Calculated properties

[r²SCAN] Ba2YbAg5S6 (C2/m): Yb local moment = 0.61 μB
[r²SCAN] orthorhombic Sc3Ga4 (Immm, #71): volume per atom = 18.6 Å3/atom
[r²SCAN] Dy2S3 (Pnma): conduction-band density-of-states effective mass = 0.46 m₀, 300 K effective density of conduction-band states NC = 7.7e+18 cm⁻³, gap to the next-higher conduction band = 0.89 eV, effective mass of a hole (m*h) = 0.76 m₀, hole DOS effective mass = 0.84 m₀, effective valence band density of states (300 K) = 1.9e+19 cm⁻³
[r²SCAN] orthorhombic RaFeN3 (Cmcm, #63): CBM effective mass = 1.10 m₀
[HSE06] tetragonal La2Ag2O2TeSe (P4mm, #99): computed minimum direct band gap = 2.05 eV, computed SOC-corrected band gap = 1.83 eV, computed minimum direct band gap with spin-orbit coupling = 1.83 eV
[r²SCAN] tetragonal Mg4PdZn (I422, #97): dNN(Pd–Zn) = 2.65 angstrom, dNN(Mg–Pd) = 2.77 angstrom
[r²SCAN] monoclinic Mg4GeS6 (Cc, #9): elastic stiffness C46 = -0.1 GPa
[HSE06] monoclinic CaIrCl6 (C2/m, #12): computed minimum direct band gap = 1.52 eV
[r²SCAN] trigonal UZrPN2 (P3m1, #156): net magnetization = 0.00 Bohr magnetons per atom
[r²SCAN+rVV10] tetragonal K2SrSnTe4 (I-42m, #121): volume per atom = 35.8 Å3/atom
[r²SCAN+rVV10] orthorhombic Ba2InSnS5 (Cmc2_1, #36): N(EF) including spin-orbit coupling = 0.11 per eV per atom
[r²SCAN+rVV10] K2S (P63/mmc): electric field gradient (EFG) Vzz at sulfur nuclei = 0.28 ×10²¹ V/m², S quadrupolar asymmetry parameter ηQ = 0.00, absolute value of the nuclear quadrupole coupling constant of sulfur = 0.462 MHz, highest-frequency S NQR line = 0.231 MHz